Calculated properties

At the rev-vdW-DF2 level, CaNi4O8 (R-3m) shows a DOS near E_F (about ±0.4 eV) of 0.620 states/eV per atom, a spin polarization near the Fermi level of 36.75 % and a highest spin magnetic moment among all atomic sites of 1.141 Bohr magnetons.
At the r²SCAN+SOC level, SnGe4Pb7 (P3m1) shows a ΔE_f of 0.26 eV/atom.